{"compound": "NiCo2Se4", "space_group": "#227", "method": "r²SCAN", "energy of formation [eV per atom]": -0.37}
{"compound": "SnReS2Se2", "space_group": "P3m1", "method": "PBE+D3(BJ)", "energy of formation [eV per atom]": -0.16}
{"compound": "SnSi2", "space_group": "#44", "method": "r²SCAN", "energy of formation [eV per atom]": 0.13}
{"compound": "TiCoZn2", "space_group": "Fm-3m", "method": "PBEsol", "energy of formation [eV per atom]": -0.14}
{"compound": "K2MnF5", "space_group": "C2/m", "method": "PBE+U", "energy of formation [eV per atom]": -2.98}
{"compound": "Ca4CSI2", "space_group": "C2/m", "method": "PBE", "energy of formation [eV per atom]": -1.19}
{"compound": "Ru2Cu", "space_group": "#225", "method": "PBEsol", "energy of formation [eV per atom]": 1.09}
{"compound": "InGaAs2", "space_group": "Cm", "method": "MACE-MPA-0 (machine-learned potential)", "energy of formation [eV per atom]": -0.28}
{"compound": "CdBe3S2Se2", "space_group": "#156", "method": "PBEsol", "energy of formation [eV per atom]": -0.77}
{"compound": "MoN", "space_group": "#189", "method": "SevenNet-0 (machine-learned potential)", "energy of formation [eV per atom]": -0.21, "experiment": "MoN (phase not stated): formation enthalpy -17 kcal/mol"}
{"compound": "Pb2CrReO6", "space_group": "#225", "method": "PBEsol", "remark": "doubtful", "energy of formation [eV per atom]": -1.50}
{"compound": "RuIrNiSi6", "space_group": "I4mm", "method": "SevenNet-0 (machine-learned potential)", "energy of formation [eV per atom]": -0.44}